Compound & Space group & Theory & Remark & Energy of mixing from Ge3SiO8 and Sn3SiO8 in the C2 structure [meV/atom] \\
\hline
Sn$_{2}$GeSiO$_{8}$ & C2, No. 5 & PBEsol & doubtful: the cell and its end members may not have kept one structure & 93.8 \\